Calculated properties

PBE+U run on GdCo₂Ge (space group No. 62) finished: lattice constant a = 7.258 Å, lattice constant b = 6.421 Å, lattice constant c = 5.571 Å
rev-vdW-DF2 run on Ga₂PCl (space group No. 187) finished: formation energy = -0.32 eV/atom
PBE+D3(BJ) run on CdTe5 (space group Pmna), +0.5% uniaxial strain along [010] (remark: doubtful) finished: energy relative to the unstrained cell = 0.176 meV/atom
DFT-PBE run on LiZnP (space group F-43m), +2% biaxial strain in the (001) plane, other dimensions held (remark: doubtful) finished: mean electronic relative permittivity = 10.28, long-wavelength refractive index (mean over directions) = 3.206
MACE-MPA-0 (machine-learned potential) run on HfGeO4 (space group R-3m) finished: formation energy = -2.40 eV/atom
DFT-PBE run on HfPtSi₂ (space group No. 51) finished: formation energy = -0.61 eV/atom
SCAN run on B2 IrAl (space group No. 221) (remark: doubtful) finished: density of states within about 0.2 eV of the Fermi level = 0.214 states/eV per atom
DFT-PBE run on SiSn (space group No. 221) finished: volume = 22.1 Å³/atom